DFT results

Compound & Symmetry & Theory & ΔE$_{f}$ [eV atom⁻¹] \\
\hline
SrMg$_{3}$Cu$_{2}$ & No. 191 & OFR2 & -0.04 \\
Sr2P2O7 & C2/m & PBEsol & -2.83 \\
HgZnS$_{2}$ & No. 33 & MACE-MPA-0 (machine-learned potential) & -0.47 \\
Zn$_{2}$CdGe$_{3}$As$_{6}$ & No. 5 & HSE06 & -0.16 \\